Computed values

[HSE06 on r2SCAN geometries] amorphous mixed oxide of indium, gallium and zinc in the atomic proportions 2:1:2, O atom (bonded to 2 In and 2 Zn; 2.57 Å from the defect) at interstitial H (charge +1; as a hydroxyl; nearest metals Zn at 2.4 Å, In at 2.7 Å, In at 2.7 Å, In at 2.8 Å and Zn at 2.9 Å) (remark: such values missed their lab check; a learned potential made the glass): ¹⁷O quadrupole coupling constant (C_Q) = -2.70 MHz